formula & case & functional & remark & result \\
\hline
isolated neutral He–Ba atom pair & lowest electronic state found, relative to the separate atoms & scalar-relativistic LDA & not checked against measurements & interatomic potential energy U(r) at r = 0.1 Å 7457.4 eV; interatomic potential energy U(r) at r = 0.125 Å 5170.5 eV; interatomic potential energy U(r) at r = 0.15 Å 3791.6 eV; interatomic potential energy U(r) at r = 0.2 Å 2257.5 eV; interatomic potential energy U(r) at r = 0.25 Å 1439.3 eV; interatomic potential energy U(r) at r = 0.3 Å 960.8 eV \\
amorphous SiO2 & one Kr atom, at one cell's bottleneck, in a ring of 9 Si and 9 O atoms, centred 2.58 Å from the nearest atom of the undisturbed glass, closest contact Kr to O 2.84 Å & rev-vdW-DF2 on r2SCAN+rVV10 geometries & not checked against measurements; a learned potential made the glass & ETS − E_gas for permeation (TS: highest point of the easiest path through the glass, gas: free-gas reference state) 0.44 eV; Ea for diffusion (highest transition state on the easiest route through the glass vs. the most stable site) 0.74 eV \\
Cu_3/W2N(001), tetragonal β-Mo2N prototype, unterminated & lowest flat-lying form & GGA-PBEsol & the surface is metastable, as it has a lower form & shortest Cu-Cu internuclear distance in the cluster 2.50 Å; distance to the nearest surface N atom 2.09 Å; net Bader charge of the cluster -0.54 e; total Hirshfeld spin moment of the cluster 0.0 Bohr magnetons; binding energy of the cluster to the surface, relative to the free cluster in the same frozen geometry (positive if bound) 8.04 eV \\
the gas-phase dissociative electron attachment e⁻ + ZrFCl3 → ZrCl3⁻ + F & - & r2SCAN-D4//ωB97X-D3(BJ) & not checked against measurements; a ground state's spin is unsure & 0 K thermochemical threshold energy 5.25 eV \\
P impurity at the hcp Ru (10-11)[1-210] symmetric tilt GB & substituting for Ru, 1.52 solute atoms per nm² & PBEsol + Landauer transport & the same calculation in r2SCAN missed its lab check on pure metals' clean boundaries; may not be converged & solute-induced increase in specific grain boundary resistance 0.178 fΩ m²; area-specific resistance 0.462 fΩ m²; mean electron reflection probability 42.8 %; Landauer conductance per unit area 0.9257 ×10¹⁵ S/m² \\
amorphous InGaZnO4 (cooled at 3 K/ps) & O atom (neighbours Zn at 1.99 Å (which has 4 O), Zn at 2.00 Å (4 O), Ga at 2.06 Å (5 O), In at 2.25 Å (5 O); 2.3 Å from the defect) at an O vacancy (charge +2; the missing O was bonded to 1 In, 1 Ga and 2 Zn; nearest metals Zn at 1.8 Å, Zn at 1.8 Å, Ga at 2.7 Å, In at 3.0 Å and Zn at 3.0 Å) & HSE06 ΔSCF on r2SCAN geometries & not checked against measurements; a learned potential made the glass; includes a lasting rearrangement of the glass; without the cell's charged background, about 0.2 eV higher per unit of positive charge & XPS chemical shift ΔEb of the O 1s level relative to its mean in the defect-free film 0.45 eV \\
m-HfO2 & Mn atom occupying a Hf lattice site, charge -2, spin 5/2, about C1 symmetry, nucleus: O with 2 Hf at 1.98 to 1.99 Å and 1 Mn at 2.24 Å, 2.24 Å from the atom with the most spin & HSE06 hybrid DFT & - & isotropic ¹⁷O HFCC -6.71 MHz; ¹⁷O axial hyperfine parameter b with A∥ = a + 2b -1.36 MHz; integrated spin magnetization in the atom's Voronoi volume 0.043 electrons; Ns↑ − Ns↓ in the atom's PAW sphere 0.004 electrons; p-projected spin magnetization within the atom's PAW sphere 0.024 electrons \\
reaction Si2H6* → 2 SiH3* on Sc/Si-terminated ScSi(010) (axes c < a < b) & - & r2SCAN+rVV10//rev-vdW-DF2 & not checked against measurements & ΔrE for separately adsorbed species -0.23 eV \\
initially bare bixbyite Y2O3(111), after replacing 1.5 O per nm² by 2 Cl each & 1.94 nm² cell & r2SCAN+rVV10 & - & HOMO level of the slab's upper half relative to vacuum -6.93 eV; local LUMO energy in the slab's upper half (vacuum level as zero) -2.36 eV \\
reaction WH2(cyclo[CCHCHCHCH])(Cp)* → WH2(Cp)* + cyclo[CCHCHCHCH]* on W(110) & - & RPBE//rev-vdW-DF2 & - & reaction barrier measured from the adsorbed reactant 0.99 eV \\
β-Si3N4(0001) with 6.0 OH/nm² and 6.0 NH/nm² & bis(tert-butylimido)bis(dimethylamido)molybdenum adsorbed, 1.50 nm² cell, gas at 10 Pa & transition-state theory on r2SCAN+rVV10 & not checked against measurements; the slab has a lower form & log₁₀ of the equilibrium fractional surface coverage of the undissociated molecule at 250 °C, reactions excluded -6.3 \\
amorphous In-Ga-Zn oxide (In:Ga:Zn = 2:1:1) & O atom (neighbours In at 2.09 Å (which has 5 O), Ga at 2.11 Å (5 O), In at 2.28 Å (5 O), In at 2.31 Å (6 O); 2.58 Å from the defect) at an O vacancy (charge +1; the missing O was bonded to 3 In and 1 Ga; nearest metals In at 1.9 Å, In at 2.0 Å, Ga at 2.4 Å, In at 2.8 Å and Zn at 3.3 Å) & r2SCAN meta-GGA & not checked against measurements; a learned potential made the glass; it may ionize in a larger cell; this form is never the stable one in HSE06 & ¹⁷O a_iso -68.4 MHz; ¹⁷O hyperfine principal value (smallest in magnitude) -59.7 MHz; principal ¹⁷O HFCC (middle in magnitude) -59.9 MHz; principal ¹⁷O HFCC (largest in magnitude) -85.5 MHz \\
amorphous Al2O3 with 7.2 OH/nm² & reaction O-H* + MoCl5 → O-MoCl4* + HCl at a full inhibitor layer of (dimethylamino)dimethyl(octyl)silane (bound by SiMe2(nOct)(NMe2) + H* → SiC10H23* + C2H7N; 2.7 per nm²), less one molecule per cell,, 1.11 nm² cell, gas at 10 Pa & transition-state theory on rev-vdW-DF2//r2SCAN+rVV10 & not checked against measurements; energies may be too low, as the slab itself rearranged; one patch of a glass that a learned potential made; the slab has a lower form; with estimated vibrations & Arrhenius Ea of the reaction from the adsorbed state at 400 °C 0.79 eV; log10 of the first-order rate constant for reaction of the adsorbed species, in s⁻¹, at 400 °C 5.1; log10 of the backward rate constant (s⁻¹) at 400 °C 9.3; lg of the reactive collision probability at the surface at 400 °C -6.9 \\
gaseous OsH3 & name: osmium trihydride & ωB97M-V//ωB97X-D3(BJ) & a ground state's spin is unsure & Os 5d weight in the excess-electron MO of the relaxed anion 59 %; Os 6s weight in the excess-electron MO of the relaxed anion 33 %; H 1s weight in the excess-electron MO of the relaxed anion 5 %; RMS radius of the excess-electron orbital in the relaxed anion 1.6 Å \\
gaseous Rh(NH2)2⁻ & triplet, anion of: diamidorhodium & PBE0-D3(BJ)//ωB97X-D3(BJ) & the singlet is spin-contaminated, so the true gap may differ much; a ground state's spin is unsure & S–T gap E_singlet − E_triplet (without ZPVE) 0.04 eV \\
bare Si(100), with buckled dimers (p(2×2)) & O atom (in OS; bonded to S, and to Si of the surface) of reacted SOCl2 (split into OS (on Si) and 2 × Cl (on Si)), coverage 0.85 per nm² & r2SCAN on r2SCAN+rVV10 geometries & other products may be lower & Bader charge on O in the ground state -1.32 e; final-state Bader charge of O, including the core-hole charge -0.81 e; adsorbate's uptake of Bader electrons in response to core ionisation (overstates the charge transfer) 0.44 \\
gas-phase ion-pair formation e⁻ + tBuCOOH → (CH3)3CCO2⁺ (as loosely held pieces) + H⁻ + e⁻ & parent molecule: pivalic acid & ωB97M-V//ωB97X-D3(BJ) & not checked against measurements & 0 K thermochemical threshold energy 9.45 eV \\
interstitial H in the stack W(110)/amorphous Al2O3/W(110), with 6.2 additional O/nm² & 3.8 Å inside the electrode from interface 1, 8.8×10¹³ per cm² & HSE06 hybrid DFT & one site in one model; not checked against measurements & formation energy with EF at the electrode Fermi level, relative to H2 molecules 0.76 eV \\
clean (010)-oriented NiSi surface (Pnma convention, b shorter than a and c) & N atom (bonded to 2 H and N, and to Si of the surface) of intact adsorbed N2H4, coverage 0.89 per nm² & RPBE ΔSCF on r2SCAN+rVV10 geometries & not checked against measurements; the thin slab distorts; the surface is metastable, as it has a lower form; at best metastable, as a reacted form is lower & ΔBE(N 1s) vs. N bonded to 2 H and N in N2H4(g) after adding Φ of the adsorbate-free surface 0.08 eV \\
elementary step AlH(CH3)2* → AlH(CH3)* + CH3* on NiAl(110) with mixed Al/Ni termination & - & harmonic transition-state theory on r2SCAN+rVV10//rev-vdW-DF2 & the same calculation in rev-vdW-DF2 missed its lab check on barriers & log10 kf(200 °C) in s⁻¹ 8.8; log10 kf(300 °C) in s⁻¹ 9.3; log10 kf(400 °C) in s⁻¹ 9.7; log10 kb (s⁻¹ per site, unit coverages) at 300 °C 10.8; log10 of the reaction probability per gas-surface collision at 300 °C 0.0 \\
Si32P4O74 supercell representing PSG with Si/P = 8 & reaction P-O + HCl → P-Cl + H-O of one molecule with one P-O bond, at one 1.56 Å bond picked as typical, with the attacked P bonded to 4 O, and the leaving O to 1 P and 1 Si at an angle of 144° to the bond & rev-vdW-DF2 on r2SCAN+rVV10 geometries & the same calculation in r2SCAN+rVV10 missed its lab check on reaction energies; the glass is a bond-switching model & reaction energy relative to the gas-phase molecule and the pristine glass (negative = exothermic) 0.59 eV \\
third transition state in the aqueous oxidation of the In-P bond of In(OH)2(H2O)-PH2 (a cluster model of InP) by H2O2 & 3 further explicit waters, etchant at 1 mol/L, multistep oxidation; at this point: In-O forms & ωB97M-V/SMD//B3LYP-D4 & - & Wiberg bond index of the In–P bond to the leaving group 0.74; IAO partial charge of the central In 1.36 e; charge of the departing P atom in the intrinsic atomic orbital basis 0.91 e; Wiberg bond index (WBI) for the incipient In–O bond 0.07 \\
isolated neutral He–Ga atom pair & lowest electronic state found, relative to the separate atoms & scalar-relativistic Hartree-Fock & not checked against measurements & interatomic potential energy U(r) at r = 1.3 Å 4.269 eV; interatomic potential energy U(r) at r = 1.4 Å 3.073 eV; interatomic potential energy U(r) at r = 1.5 Å 2.264 eV; interatomic potential energy U(r) at r = 1.6 Å 1.696 eV; interatomic potential energy U(r) at r = 1.8 Å 0.980 eV; interatomic potential energy U(r) at r = 2 Å 0.572 eV \\
SiO2 on Si(001) (model 4) & Si dangling bond (backed by three Si, a model of the Pb1 centre) near the interface, 0.8 Å into the Si from interface 2 & TASK & one site in one model; one charge is only metastable; the same calculation in HSE06 failed its lab check & thermodynamic charge-state transition energy (+1/0) from the top of the silicon valence band -0.39 eV \\